G₀W₀@r2SCAN run on ScSbO₄ [#13] finished: calculated band gap by G0W0 = 5.33 eV
G₀W₀@r2SCAN run on Ba₂SrBeO₄ [#165] finished: calculated band gap by G0W0 = 5.02 eV
G₀W₀@r2SCAN run on RbLi₂Sc₃O₆ [#10] finished: calculated band gap by G0W0 = 6.07 eV
G₀W₀@r2SCAN run on KBa₃(CN₂)(N₃)F₄ [#67] finished: calculated band gap by G0W0 = 6.10 eV
G₀W₀@r2SCAN run on BiGaHf₂Ti₄O₁₆ [#3] finished: calculated band gap by G0W0 = 3.27 eV
G₀W₀@r2SCAN run on Cs₃BaSrBiO₆ [#5] finished: calculated band gap by G0W0 = 3.42 eV
G₀W₀@r2SCAN run on ordered Na₁.₅Li₀.₅SO₄ [#2] finished: calculated band gap by G0W0 = 9.51 eV
G₀W₀@r2SCAN run on Ba₂LaAlO₅ [#69] finished: calculated band gap by G0W0 = 5.06 eV